Computed values

r2SCAN run on Pb2(SeO4)F2 in C2/c, No. 15 finished: bulk modulus = 64 GPa
r2SCAN+rVV10 run on SiAs4Te7 in P-3m1 finished: bulk modulus = 38 GPa
r2SCAN+U run on γ-CoV2O6 in P-1 finished: bulk modulus = 100 GPa
r2SCAN run on La9AlGe3S21 in R3 finished: bulk modulus = 63 GPa